| Formula | Functional | Remark | Energy change on segregation from the lowest-energy site in bulk Rh (negative if energetically favourable) [eV] |
|---|---|---|---|
| lithium diffusion along the Σ5 (210)[001] symmetric tilt grain boundary in fcc rhodium | DFT-PBEsol | the same calculation in r2SCAN missed its lab check | -0.34 |